[PBEsol] RbHgScF6 [P312], +2.4% uniaxial strain along [11-20]: static dielectric constant = 8.1
[HSEsol] ScTiZr6Cu4 [I4mm], +2.4% biaxial strain in the (001) plane: volume = 18.8 Å³ per atom
[r2SCAN] MgTe [P3m1]: lowest optical phonon at the zone centre (negative if imaginary) = 23.95 cm⁻¹, mean electronic relative permittivity = 4.953, long-wavelength refractive index (mean over directions) = 2.226, birefringence (extraordinary less ordinary index) = 0.014
[r2SCAN+D3(BJ)] GdHBr2 [P6_3/mmc], on the lattice of ErHBr2 (remark: without LO-TO splitting): highest zone-center phonon = 1208 cm⁻¹
[PET-OMAD-S (machine-learned potential)] Hf3TiRh2 [P4mm], -2.25% biaxial strain in the (001) plane (remark: without LO-TO splitting): highest zone-center phonon = 257 cm⁻¹
[WC] rock salt KCl: hole mass (harmonic mean over directions) = 1.579 m_e
[HSE06] Ga3AlP3Sb [R3m]: volume = 22.4 Å³ per atom
[HSE06] Zn2SeTe [R3m], +3% biaxial strain in the (0001) plane, other dimensions held: calculated band gap = 1.44 eV; vs experiment: unstrained ZnSe0.5Te0.5 (alloy, F-43m): band gap = 2.3 eV
[PBEsol] AgAlO2 [P3m1]: formation energy = -1.94 eV per atom
[WC] CsCdClBr2 [P2_1/m]: calculated band gap = 3.10 eV
[N12] BaSr2As2 [P-3m1]: formation energy = -0.88 eV per atom
[HSE06] Ge3As4 [Fd-3m]: formation energy = 0.28 eV per atom